First-principles data

We ran HSE06 on a Ga-on-N antisite (Ga_{N}) in wurtzite gallium nitride (charge +1, spin 3/2, about C3v symmetry, nucleus: Ga with 4 N at 1.96 to 1.97 Å, 3.27 Å from the atom with the most spin) (remark: the isotropic part lacks core polarization) and found that its isotropic ⁶⁹Ga hyperfine coupling a is -11.4 MHz and its axial ⁶⁹Ga hyperfine coupling b (A∥ = a + 2b) is 0.16 MHz.